r²SCAN+rVV10//rev-vdW-DF2 predicts that the reaction IrCp(CO)2* → Ir(CO)2* + (Cp)* on Ir(111) precovered with 3.7 NH per nm² (1.61 nm² cell) (remark: the same calculation in rev-vdW-DF2 missed its lab check on clean surfaces' barriers; an adsorbate's ring lies on the surface, and has nearly left its metal; the layer has a lower arrangement that the search missed; the search may have missed a lower arrangement of the layer) has an E_TS − E_IS, with the adsorbed reactant as initial state of 0.49 eV.